gaseous ScCl3(thf), name: trichloro(tetrahydrofuran)scandium | ωB97X-D3(BJ) | shortest centre–ligand Sc–Cl bond distance 2.298 Å | longest Sc–Cl distance from the central atom to a ligand 2.309 Å | r(Sc-O) 2.103 Å | minimum bond angle θ(Cl–Sc–Cl) 116 deg | maximum Cl-Sc-Cl angle 120 deg | smallest Cl–Sc–O valence angle 96 deg